Relaxed structures from a DFT study of C on P's site next to C on P's site in InP (F-43m)

They can include metastable forms, forms that only their symmetry keeps from distorting, and reference structures, such as a clean host or a free molecule. Many lattices were held, and may come from another functional. Learned potentials proposed many of the starting structures, and made any amorphous part.

A supercell with the defect (2 C, 32 In and 30 P atoms, charge +2), relaxed in r2SCAN:
64
Lattice="0 0 11.8134 0 11.8135 0 -11.8135 0 0" pbc="T T T"
In -11.766 5.929 0.009
In -5.925 5.879 0.001
In -0.021 11.59 0.224
P -10.334 1.461 1.478
P -4.458 1.517 1.45
P -7.443 4.471 1.496
P -1.434 4.456 1.486
P -4.412 7.394 1.521
P -10.402 7.498 1.464
P -7.409 10.353 1.461
In -0.125 9.391 2.423
In -11.774 2.967 2.935
In -2.935 5.877 2.944
In -8.936 6.002 2.95
In -5.955 8.893 2.922
In -8.839 0.042 2.977
In -5.934 3.022 2.96
In -3.145 0.239 3.155
C -1.345 8.006 3.807
P -10.401 10.35 4.316
P -7.358 1.507 4.448
P -10.366 4.471 4.432
P -7.384 7.402 4.411
P -4.411 10.294 4.419
P -1.43 1.51 4.45
P -4.396 4.455 4.456
C -1.485 7.121 4.692
In -8.936 8.864 5.812
In -5.924 -0.001 5.935
In -8.873 2.984 5.91
In -2.96 2.952 5.945
In -5.931 5.922 5.891
In -2.935 8.87 5.935
In -11.766 11.804 5.884
In -0.052 5.833 5.981
P -10.365 7.382 7.343
P -7.443 10.318 7.342
P -10.332 1.475 7.38
P -4.417 1.454 7.401
P -7.371 4.435 7.379
P -4.396 7.358 7.358
P -1.434 10.327 7.357
P -1.47 4.343 7.47
In -8.872 5.903 8.83
In -11.775 8.879 8.847
In -5.934 8.854 8.792
In -8.868 0.011 8.863
In -2.906 0.001 8.861
In -5.901 2.958 8.856
In -2.96 5.867 8.861
In -11.791 2.854 8.959
P -7.38 1.486 10.327
P -10.332 4.433 10.338
P -7.358 7.366 10.306
P -1.43 7.362 10.303
P -4.457 10.362 10.297
P -4.418 4.413 10.36
P -10.334 10.336 10.352
P -1.429 1.335 10.479
In -3.145 8.656 11.575
In -5.943 0.002 11.811
In -8.868 2.95 11.803
In -2.907 2.952 11.812
In -8.84 8.837 11.772

A supercell with the defect (2 C, 32 In and 30 P atoms, charge +2), relaxed in HSE06:
64
Lattice="0 0 11.8134 0 11.8135 0 -11.8135 0 0" pbc="T T T"
In -11.765 5.93 0.007
In -5.928 5.875 -0.001
In -0.009 11.588 0.225
P -4.461 1.52 1.45
P -10.332 1.463 1.48
P -7.442 4.469 1.494
P -1.433 4.456 1.481
P -4.418 7.391 1.519
P -10.394 7.492 1.461
P -7.41 10.354 1.459
In -0.101 9.383 2.431
In -11.774 2.97 2.934
In -2.936 5.875 2.937
In -8.933 5.996 2.948
In -5.958 8.893 2.92
In -8.838 0.044 2.978
In -5.937 3.024 2.96
In -3.169 0.262 3.18
C -1.348 8.003 3.81
P -10.394 10.353 4.322
P -7.358 1.509 4.448
P -10.364 4.469 4.433
P -7.386 7.404 4.41
P -4.418 10.295 4.423
P -1.431 1.515 4.452
P -4.395 4.456 4.454
C -1.478 7.12 4.694
In -8.933 8.865 5.818
In -5.928 0.001 5.938
In -8.872 2.984 5.912
In -2.958 2.956 5.949
In -5.93 5.924 5.889
In -2.936 8.877 5.939
In -11.765 11.806 5.883
In -0.049 5.832 5.982
P -10.365 7.381 7.345
P -7.442 10.32 7.344
P -10.332 1.475 7.381
P -4.417 1.455 7.401
P -7.37 4.436 7.377
P -4.395 7.36 7.357
P -1.434 10.333 7.357
P -1.467 4.344 7.47
In -8.871 5.902 8.83
In -11.775 8.88 8.844
In -5.936 8.853 8.789
In -8.868 0.009 8.864
In -2.906 0.003 8.864
In -5.9 2.958 8.856
In -2.958 5.865 8.858
In -11.791 2.852 8.961
P -7.381 1.487 10.326
P -10.332 4.432 10.338
P -7.357 7.365 10.305
P -1.431 7.362 10.299
P -4.462 10.364 10.293
P -4.417 4.412 10.358
P -10.333 10.333 10.35
P -1.427 1.333 10.481
In -3.17 8.634 11.552
In -5.944 0.002 11.811
In -8.868 2.949 11.804
In -2.905 2.95 11.811
In -8.838 8.836 11.77

A supercell with the defect (2 C, 32 In and 30 P atoms, charge +2), relaxed in PBEsol:
64
Lattice="0 0 11.8134 0 11.8135 0 -11.8135 0 0" pbc="T T T"
In -11.766 5.929 0.014
In -5.924 5.88 0.002
In -0.013 11.591 0.223
P -4.461 1.52 1.45
P -10.333 1.463 1.48
P -7.445 4.471 1.496
P -1.434 4.454 1.486
P -4.413 7.393 1.519
P -10.401 7.501 1.463
P -7.411 10.355 1.459
In -0.129 9.388 2.426
In -11.775 2.969 2.938
In -2.935 5.878 2.947
In -8.936 6.003 2.949
In -5.954 8.894 2.919
In -8.838 0.042 2.978
In -5.933 3.022 2.961
In -3.137 0.239 3.151
C -1.339 8.011 3.803
P -10.4 10.351 4.313
P -7.359 1.508 4.449
P -10.366 4.472 4.432
P -7.384 7.405 4.409
P -4.412 10.295 4.419
P -1.426 1.513 4.455
P -4.399 4.454 4.46
C -1.482 7.119 4.694
In -8.934 8.867 5.812
In -8.875 2.985 5.91
In -2.961 2.95 5.947
In -5.936 5.923 5.891
In -2.935 8.867 5.936
In -11.766 11.8 5.884
In -5.921 11.812 5.934
In -0.06 5.837 5.977
P -10.365 7.382 7.341
P -7.444 10.319 7.342
P -10.333 1.473 7.379
P -4.419 1.454 7.403
P -7.374 4.435 7.379
P -4.399 7.353 7.359
P -1.434 10.327 7.359
P -1.47 4.342 7.472
In -8.876 5.904 8.828
In -11.775 8.876 8.845
In -5.934 8.852 8.791
In -8.868 0.011 8.863
In -2.907 0.001 8.864
In -5.903 2.959 8.854
In -2.961 5.867 8.863
In -11.79 2.854 8.959
P -7.382 1.487 10.326
P -10.333 4.434 10.34
P -7.36 7.365 10.305
P -1.426 7.358 10.301
P -4.461 10.363 10.293
P -4.42 4.411 10.36
P -10.333 10.334 10.351
P -1.425 1.335 10.479
In -3.138 8.661 11.575
In -5.942 0.002 11.81
In -8.868 2.95 11.802
In -2.908 2.951 11.812
In -8.838 8.836 11.772

A supercell with the defect (2 C, 32 In and 30 P atoms, charge +2), relaxed in RPBE:
64
Lattice="0 0 11.8134 0 11.8135 0 -11.8135 0 0" pbc="T T T"
In -2.913 2.96 0.001
In -11.76 5.934 0.016
In -5.916 5.896 0.016
In -0.051 11.612 0.201
P -10.343 1.456 1.47
P -4.441 1.504 1.454
P -7.444 4.477 1.506
P -1.432 4.457 1.485
P -4.395 7.412 1.522
P -10.432 7.524 1.482
P -7.408 10.357 1.456
In -0.213 9.405 2.41
In -11.775 2.966 2.935
In -2.936 5.879 2.946
In -5.954 8.894 2.92
In -8.851 0.031 2.973
In -5.925 3.01 2.958
In -8.953 6.012 2.951
In -3.064 0.168 3.084
C -1.388 8 3.813
P -10.431 10.333 4.291
P -7.36 1.497 4.441
P -1.424 1.499 4.442
P -10.366 4.468 4.434
P -7.388 7.405 4.408
P -4.396 10.291 4.403
P -4.399 4.453 4.457
C -1.478 7.105 4.709
In -8.953 8.862 5.802
In -2.963 2.938 5.933
In -8.866 2.981 5.902
In -5.936 5.924 5.89
In -2.937 8.867 5.935
In -11.76 11.799 5.88
In -5.917 11.798 5.917
In -0.054 5.818 5.996
P -10.365 7.379 7.346
P -7.444 10.308 7.337
P -4.425 1.448 7.393
P -10.326 1.473 7.376
P -7.372 4.435 7.378
P -4.398 7.355 7.361
P -1.432 10.328 7.356
P -1.481 4.332 7.481
In -8.866 5.91 8.833
In -11.775 8.878 8.848
In -5.924 8.855 8.803
In -8.859 0.011 8.861
In -2.913 -0.001 8.852
In -5.897 2.961 8.852
In -2.962 5.878 8.876
In -11.783 2.854 8.96
P -7.375 1.487 10.326
P -10.327 4.438 10.341
P -7.36 7.372 10.317
P -1.424 7.37 10.314
P -4.442 10.361 10.308
P -4.425 4.419 10.365
P -10.343 10.344 10.358
P -1.443 1.347 10.466
In -3.065 8.729 11.643
In -5.93 0.005 11.809
In -8.859 2.953 11.803
In -8.851 8.84 11.782
